Simulation summary

| compound | system | theory | remark | Gibbs energy of the reactant complex relative to the separated reactants (25 °C) [kJ/mol] | Gibbs energy of the first transition state relative to the separated reactants (B-F forms, 25 °C) [kJ/mol] | Gibbs energy of the first intermediate relative to the separated reactants (adduct, 25 °C) [kJ/mol] | Gibbs energy of the second intermediate relative to the separated reactants (adduct, 25 °C) [kJ/mol] | Gibbs energy of the third transition state relative to the separated reactants (H transfer, 25 °C) [kJ/mol] | Gibbs energy of the third intermediate relative to the separated reactants (adduct, 25 °C) [kJ/mol] |
|---|---|---|---|---|---|---|---|---|---|
| F⁻-induced B–N bond scission in the SiBN model cluster B(OH)2-NHSiH3 in water | extra explicit waters: 3, etchant: 1 M, mechanism: associative | r2SCAN-D4/SMD//B3LYP-D4 | this method missed its lab check | 13.1 | 56.4 | 39.3 | 57.3 | 58.7 | 58.1 |